Y3AlSi5 in #189, spin-orbit: if heavy by DFT-r2SCAN => logarithmic average phonon frequency ω_log in r2SCAN, including any spin-orbit correction 17.2 meV, London magnetic penetration depth of the defect-free crystal (r2SCAN plus any SOC correction) 54 nm, clean-limit coherence length (r2SCAN, with any SOC correction) 111 nm, spread of the SC gap Δ(k) over the FS (r2SCAN, incl. any SOC correction) 31 %, electron–phonon coupling constant times mean square phonon energy (r2SCAN, including any spin–orbit correction) 423 meV²
Sb2O2BrF in #2 by r2SCAN+rVV10 => modulus of rigidity 11 GPa, modulus of elasticity 29 GPa
Ag2Mg5Cd3I18 in #150 by r2SCAN+rVV10 => mean atomic volume 34.6 Å3/atom
Mg4NiO5 in #194, temperature: 300 by r2SCAN+U (remark: without scattering by spins) => maximum directional κ_L at 300 K from the r2SCAN+U phonon Boltzmann transport equation 22.16 W/(m·K), κ_l,avg (300 K, isotopically pure, BTE, r²SCAN+U) 20.60 W/(m·K), r2SCAN+U phonon thermal conductivity in the a direction at 300 K from Boltzmann transport theory 22.16 W/(m·K), b-axis κ_L at 300 K from the phonon BTE with r2SCAN+U 22.16 W/(m·K), κ_L along c at 300 K (r2SCAN+U, phonon BTE) 12.60 W/(m·K)
Tl2LaAgTe3 in #63 by DFT-r2SCAN => mean atomic volume 38.5 Å3/atom
Nb2BSe in #194 by DFT-r2SCAN => formation energy from the elements -0.85 eV per atom
CsNaLi2Lu2O5 in Cmcm by DFT-HSE06 => theoretical minimum direct energy gap 5.33 eV, crystallographic density D_x 6.56 g/cc
TlBiZr2Se6 in #148 by DFT-r2SCAN => modulus of rigidity 14 GPa, modulus of elasticity 34 GPa